Calculated properties

DFT (PBEsol) run on GeSi14Sn (space group P-42m) (remark: without LO-TO splitting) finished: highest Γ-point phonon frequency = 492 cm-1
DFT (PBEsol) run on Sr2HfSnO6 (space group Fm-3m) (remark: without LO-TO splitting) finished: highest Γ-point phonon frequency = 842 cm-1
rVV10 run on As2Ge2Te5 (space group P-3m1), -1.2% biaxial strain in the (0001) plane (remark: without LO-TO splitting) finished: highest Γ-point phonon frequency = 181 cm-1
DFT (PBE) run on ScY (space group P-6m2), +1.2% biaxial strain in the (0001) plane (remark: without LO-TO splitting) finished: highest Γ-point phonon frequency = 190 cm-1